First-principles data

Within transition-state theory on rev-vdW-DF2//r2SCAN+rVV10, the reaction [C5H6O2]H* + Ti(NMe2)4 → [C5H6O2]Ti(NMe2)3* + HNMe2 (Ti(NMe2)4 = tetrakis(dimethylamido)titanium) at a full inhibitor layer of acetylacetone (enol) (bound by Hacac → C5H7O2* + ½ H2; 2.5 per nm²), less one molecule per cell, on clean Ru(0001) surface (lateral cell area 1.57 nm², under 10 Pa of gas) (remark: not checked against measurements; with estimated vibrations) is found to have a log10 of the rate constant from the adsorbed state in s⁻¹ at 250 °C of 9.8, a log10 k$_r$ (reverse reaction, k$_r$ in s⁻¹) at 250 °C of 9.8 and a base-10 logarithm of the reactive sticking coefficient, 250 °C of -2.7.

Within ωB97M-V//r2SCAN+rVV10, the reaction Si-H* + Hf(MeCp)2Me(OMe) → Si-Hf(MeCp)2(OMe)* + CH4 (ligand exchange on a hydrogen-ended surface) on Si(100)-(2×1), with one H on each dimer atom (1.18 nm² cell) (remark: not checked against measurements) is found to have an adsorption energy prior to reaction, negative for binding of -0.81 eV, an overall reaction energy, from separated reactants to separated products of -1.19 eV, an energy change from the separated reactants to the separated products, at the energetically preferred site found of -1.41 eV and a pre-desorption reaction energy, from separated reactants to adsorbed products of -0.82 eV.

Within ωB97M-V/C-PCM//B3LYP-D4, the aqueous cleavage of the Si-C bond of Si(OH)3-CH3 (a cluster model of a low-k organosilicate) by HF with H3O⁺ (3 further explicit waters, etchant at 1 mol/L, its parts already together, an alternative to the lowest path found, dissociative path) (remark: this method missed its lab check) is found to have a largest free energy barrier at 25 °C measured from the reactants or any preceding minimum of 162.3 kJ/mol.

Within r2SCAN ΔSCF on r2SCAN+rVV10 geometries, a C atom (in C4H13N2Zr; bonded to 3 H and N; C-N 1.45 Å; one of 3 alike) of the adsorbed product of the step O-Zr(NMe2)3* → O-ZrH(NMe2)2* + MeN=CH2 (earlier: Zr(NMe2)4 binds at O-H and loses NMe2 as HNMe2) on hydroxylated α-cristobalite SiO$_2$(101) (single silanols, 4.9 OH/nm²) (0.61 nm⁻² coverage) (remark: not checked against measurements; the product may have lower forms) is found to have a C 1s core-level shift relative to C bonded to 3 H and N in gas-phase Zr(NMe2)4 of -0.10 eV, a C 1s core-level shift in the initial-state approximation, referenced to C with 3 H and one N as bonded neighbors in gaseous Zr[N(CH3)2]4 of 0.33 eV and a final-state (screening) part of the C 1s shift (relative to C bonded to 3 H and N in gaseous Zr(NMe2)4) of -0.43 eV.

Within PBEsol + Landauer transport, Ag at the Σ5 (210)[001] symmetric tilt grain boundary in fcc Cu (substitutional at Cu site, 1.17 solute atoms/nm²) (remark: the same calculation in r2SCAN missed its lab check on pure metals' clean boundaries) is found to have an impurity-induced excess boundary resistance (resistance × area) of 0.013 fΩ m², an AR of 0.153 fΩ m², a ⟨R⟩, average electron reflection probability of 15.1 % and a Landauer conductance per unit area of 0.9844 ×10¹⁵ S/m².

Within LAK on r2SCAN geometries, an In atom (bonded to 5 O; 3.94 Å from the defect) at an O vacancy holding one H (charge +1; as H on metal; the missing O was bonded to 3 Ga; nearest metals Ga at 1.8 Å, Ga at 2.2 Å, Ga at 2.3 Å, Ga at 2.8 Å and Ga at 3.4 Å) in amorphous ternary oxide containing indium and gallium in a mole ratio of 1 to 5 (remark: such values missed their lab check, which had only other elements; a learned potential made the glass) is found to have a ¹¹⁵In C_Q of -303 MHz.

Within HSE06 on r2SCAN geometries, an O atom (bonded to 4 Zn; 3.03 Å from the defect) at interstitial H (charge -1; as H on metal; nearest metals Zn at 1.6 Å, Zn at 1.9 Å, Zn at 2.4 Å, Zn at 2.4 Å and Zn at 2.9 Å) in amorphous ternary oxide containing indium and zinc in a mole ratio of 1 to 5 (remark: such values missed their lab check; a learned potential made the glass; usually not the lowest form at this charge) is found to have a C_Q(¹⁷O) of -3.16 MHz.

Within r2SCAN-D4//ωB97X-D3(BJ), gaseous SnF(OH)3 (name: fluorotrihydroxotin) (remark: not checked against measurements) is found to have an ionisation energy (vertical) of 11.17 eV, an adiabatic IE of 10.67 eV, an EA_vert of 0.54 eV, an adiabatic EA of 1.52 eV and a vertical detachment energy of the anion of 2.97 eV.

the gas-phase ion-pair formation e⁻ + GeMe3(OH) → GeMe3⁺ + OH⁻ + e⁻ was studied in ωB97M-V//ωB97X-D3(BJ) (remark: not checked against measurements), where its 0 K thermochemical threshold energy equals 9.07 eV.

an extra B atom in amorphous Ta2N (in one cell, at the most stable site, with nearby atoms Ta 2.24, Ta 2.25, Ta 2.27, Ta 2.42, Ta 2.43, Ta 2.51, Ta 2.78 Å away, without zero-point energy) was studied in PBEsol on rescaled r2SCAN geometries (remark: not checked against measurements; a learned potential made the glass), where its solution energy at the most stable site (per atom, from α-rhombohedral B) equals -1.72 eV.

Within optB88-vdW//r2SCAN+rVV10, tetrakis(tert-butoxo)hafnium adsorbed on a full inhibitor layer of acetylacetone (enol) (bound by Hacac + OH* → C5H7O2* + H2O; 3.3 per nm²) on amorphous HfO2 with 6.7 OH per nm² (1.19 nm² cell) (remark: not checked against measurements; crowded by its periodic images; one patch of a glass that a learned potential made) is found to have a molecular ΔE$_{ads}$ (negative for binding) of -1.46 eV.

Within rev-vdW-DF2, the reaction AlH3(N(CH3)3)* → AlH3* + N(CH3)3* on Al-terminated θ-CuAl2(001) precovered with 8.2 Cl per nm² (cell cross-section 1.46 nm^2) (remark: this method missed its lab check on clean surfaces' barriers; the surface itself rearranges; any barrier to entering the layer is left out; no saddle, and the path may rise further) is found to have an apparent barrier along the proposed path, referenced to the gas-phase reactant of -0.67 eV.

Within r2SCAN+rVV10, the reaction SiHCl3(g) → SiHCl2* + Cl* (dissociative adsorption) at the two atoms of one dimer (bare Si and bare Si) on H-passivated Si(001)-2×1, except at the reaction site, with a single Sn atom in the closest non-bonded top-layer site of the same type (periodic surface cell, 2.36 nm²) (remark: not checked against measurements) is found to have an adsorption energy prior to reaction, negative for binding of -0.37 eV and an energy change on going from the separated reactants to the product of -2.44 eV.

N$_2$* on ScSi(010) (Sc/Si termination, cell with c < a < b) was studied in r2SCAN+rVV10//rev-vdW-DF2 (remark: the same calculation in rev-vdW-DF2 missed its lab check on binding energies), where its ΔG$_{ads}$ (harmonic approximation, 200 °C, 10 Pa) equals 0.41 eV, its ΔG$_{ads}$ (harmonic approximation, 300 °C, 10 Pa) equals 0.64 eV and its ΔG$_{ads}$ (harmonic approximation, 400 °C, 10 Pa) equals 0.87 eV.

Within ωB97M-V/C-PCM//B3LYP-D4, Si-Si bond cleavage in SiH$_2$(SiH$_3$)-SiH$_3$ (a cluster model of silicon) by HCl in aqueous solution (3 extra explicit H2O, [preassociated etchant] = 1 M, direct route, no adduct) (remark: this method missed its lab check; the change with temperature is unreliable) is found to have a common logarithm of the transition-state theory (TST) rate per bond per second with 1 molar pre-associated etchant at 80 °C of -7.5.

Within ωB97X-D3(BJ), the product complex of the gas-phase ligand exchange Rh(CH2CHCH2)3 + SiH3N(CH3)2 → Rh(CH2CHCH2)2(N(CH3)2) + SiH3CH2CHCH2 (singlet) is found to have an entropy change from the isolated reactants at 298 K and 1 bar of -217.2 J/(mol K) and a Hirshfeld group charge Q of the atoms originating from the first reactant of 0.29 e.

An O vacancy holding one H (charge 0; as H on metal; the missing O was bonded to 2 Ga and 1 Zn; nearest metals Ga at 1.8 Å, Ga at 2.0 Å, Zn at 2.4 Å, Ga at 3.6 Å and Ga at 3.7 Å) in amorphous ternary oxide containing gallium and zinc in a mole ratio of 1 to 1 was studied in r2SCAN (remark: not checked against measurements; a learned potential made the glass; this form is never the stable one in HSE06), where its rms width of the whole ESR spectrum from In, Ga and H hyperfine coupling equals 16.0 mT, its square root of the second central moment of the full EPR spectrum due to In, Ga and H hyperfine interactions without the nucleus contributing most equals 5.4 mT and its spin-density participation ratio normalised to a cell of about 160 atoms equals 0.038.

Within r2SCAN, an O atom (bonded to 2 In and 1 Ga; 2.62 Å from the defect) at interstitial H (charge -1; as H on metal; nearest metals In at 1.8 Å, In at 2.0 Å, In at 2.4 Å, In at 3.2 Å and In at 3.6 Å) in a-InGaZnO (In:Ga:Zn = 4:1:1) (remark: such values missed their lab check; a learned potential made the glass; the structure isn't a minimum in HSE06; usually not the lowest form at this charge; includes a lasting rearrangement of the glass) is found to have a C_Q(¹⁷O) of 5.03 MHz and an asymmetry parameter η of the electric field gradient tensor of 0.32.

Within LC-ωPBE, a Ga dangling bond back-bonded to three N atoms near the Si$_3$N$_4$/GaN(1$\bar{1}$00) interface (0.7 Å into the GaN from interface 1, total charge 0, reaction: Ga• + H2 → Ga-H + H) (remark: one path at one site in one model; the end was held apart, and is no minimum; not checked against measurements) is found to have a ΔE = E$_{final}$ − E$_{initial}$ of 0.98 eV.

gaseous Mn(thd)2 (thd: 2,2,6,6-tetramethyl-3,5-heptanedionato) was studied in PBE0-D3(BJ), where its d(Mn-O), centre to ligand equals 2.015 Å, its q$_{IAO}$ of the central Mn equals 1.41 e and its net atomic charge of the central manganese atom by Bader partitioning equals 1.54 e.

Within rev-vdW-DF2, the reaction cyclo[C(CH3)(SiCl)CHCHCHCH]* → cyclo[C(CH3)(Si)CHCHCHCH]* + Cl* on Si-terminated PtSi(011) (axes b < a < c) (remark: not checked against measurements; the surface itself rearranges) is found to have a reaction energy E$_{rxn}$, non-interacting separate adsorbates of -0.31 eV.

Within r2SCAN + T-matrix and Boltzmann transport, interstitial Fe in MgO in Fm-3m (charge +2, 4 unpaired electrons, no free-carrier scattering, 1e20 defects/cm³) (remark: this method missed its lab check on dopants that give free carriers; the defect's scattering is probably a little low; leaves out scattering by the defect's spin or reorientation; rough, as an atom is too loosely held to be harmonic) is found to have a relative reduction in κ$_{ph}$ (300 K) of 43 % and a 300 K thermal resistivity rise due to defects of 14 m K/kW.

A neutral P atom on Si's site in hydrogen-covered silicon (001) 2×1 surface (periodic surface cell, 2.36 nm²) was studied in HSE06-D3(BJ)//r2SCAN+rVV10 (remark: r2SCAN+rVV10 missed its lab check; its electronic state is in doubt), where its segregation energy from the ninth to the top atomic layer, negative if favourable equals 0.05 eV, its ΔE(9→2), negative when favorable equals -0.06 eV, its segregation energy from the ninth to the third atomic layer (between the dimer rows), negative if favourable equals 0.25 eV, its E(layer 3, under a dimer row) − E(layer 9) equals -0.23 eV, its E$_{seg}$, 9th → 4th layer, between dimer rows (negative if favorable) equals 0.18 eV and its energy of the atom in the fourth layer under a dimer row relative to the ninth layer equals -0.10 eV.

Ti-doped tetragonal Hf$_{0.5}$Zr$_{0.5}$O$_2$ (P42/nmc) with 6.25% of the cation sites substituted (film constrained in plane to the (001) net of the polar phase, biaxially strained by -3%, own lowest-energy orientation, alloy modeled by one Hf$_{15}$Zr$_{15}$Ti$_2$O$_{64}$ SQS) was studied in r2SCAN+rVV10, where its effective CN of O equals 3.1 and its d$_{mean}$(O), bond length equals 2.098 Å.

Within rev-vdW-DF2, solid In(iPr-amd)3 (molecular crystal, space group R3, 1 formula unit per primitive cell, an ordered model of a disordered crystal) (remark: this method missed its lab check on differences between like compounds; melting and decomposition are ignored; this method overstates metal-organics' vapor pressures, on average over tenfold; this functional's sublimation energies depend on the pseudopotentials) is found to have a base-10 logarithm of the vapor pressure in Pa at 25 °C of -5.6, a base-10 logarithm of the vapor pressure in Pa at 125 °C of 0.4, a base-10 logarithm of the vapor pressure in Pa at 175 °C of 2.4, a base-10 logarithm of the vapor pressure in Pa at 225 °C of 4.0 and a T$_{sub}$(P$_{vap}$ = 1 Torr) of 440 K.

Within HSE06 on r2SCAN geometries, an In atom (bonded to 6 O at 2.12 to 2.27 Å) in amorphous In-Ga-Zn oxide (In:Ga:Zn = 2:2:1) (defect-free, quenched sample 1) (remark: such values missed their lab check, which had only other elements; a learned potential made the glass) is found to have a ¹¹⁵In C_Q of 175 MHz.

Within rev-vdW-DF2, the elementary step RhH(PF$_3$)$_3$* + * → RhH(PF$_3$)$_2$* + PF$_3$* on Rh(111) (remark: this method puts whole depositions too far uphill; a bond is so stretched that an adsorbate may be little more than its pieces; a ligand is bound by another atom than usual) is found to have a reaction energy E$_{rxn}$, non-interacting separate adsorbates of -0.58 eV.

Within r2SCAN on r2SCAN+rVV10 geometries, one Ar atom in phosphosilicate glass (PSG) with P:Si = 1:8 (Si$_{32}$P$_4$O$_{74}$ model) (lowest-energy interstitial site of one cell, centre 3.02 Å from the nearest pristine host atom, shortest contact with the host Ar···O 3.16 Å) (remark: not checked against measurements; the glass is a bond-switching model) is found to have an incorporation energy relative to the isolated gas species (negative if bound) of -0.03 eV.

P substituting for Co at the coincidence interface of Si-terminated CoSi2(111) with Ru(0001) (interfacial solute density of one atom per 0.86 nm², 7:13 surface cells in coincidence at 5.2°, ruthenium layer strained by 2% and 2%) was studied in r2SCAN (remark: this method missed its lab check; an idealized interface, with no sites tried inside the Ru; the conductor would break within itself first), where its change in Griffith work of interfacial separation per solute atom (Rice-Wang, negative if embrittling), solute on the ruthenium fracture surface equals -1.46 eV and its change in ideal work of separation per area, solute remaining on the Ru surface equals -0.27 J m⁻².

gaseous SiH2(OEt) (name: ethoxodihydridosilicon) was studied in ωB97M-V without VV10//ωB97X-D3(BJ) (remark: not checked against measurements), where its isotropic static electronic polarizability equals 9.38 Å^3.

Within harmonic transition-state theory on r2SCAN+rVV10//rev-vdW-DF2, the reaction TiCl* + H* → Ti* + HCl* on Al-terminated γ-TiAl(110) (remark: the same calculation in rev-vdW-DF2 missed its lab check on barriers; the energy of spin polarization is rev-vdW-DF2's; the slab's lower magnetic state isn't used) is found to have a log10 of the forward rate constant in s⁻¹ at 200 °C, per site at unit coverages of -15.4, a log10 of the forward rate constant in s⁻¹ at 300 °C, per site at unit coverages of -10.3, a log10 of the forward rate constant in s⁻¹ at 400 °C, per site at unit coverages of -6.8 and a log10 of the site-normalized backward rate constant in s⁻¹ at unit coverages, 300 °C of 12.8.

Within ωB97M-V/SMD//B3LYP-D4, the cleavage of the Ge–Ge bond in the Ge cluster model Ge(OH)$_3$-GeH$_3$ by aqueous OH⁻ (3 extra explicit H2O, [etchant] = 1 M, associative pathway) (remark: this method missed its lab check) is found to have an E$_{el}$(reactant complex) − E$_{el}$(separated reactants) of -66.6 kJ/mol, an electronic energy of TS1 (Ge–O bond formation) relative to the isolated reactants of -44.6 kJ/mol, an E$_{el}$(INT1, adduct) − E$_{el}$(separated reactants) of -66.6 kJ/mol, an electronic energy of TS2 (Ge–Ge bond cleavage) relative to separated reactants of -8.7 kJ/mol, an electronic energy of the second intermediate (bond cleaved, new group on the central atom) relative to the separated reactants of -15.6 kJ/mol and an electronic energy of TS3 (H transfer) relative to the separated reactants of 14.1 kJ/mol.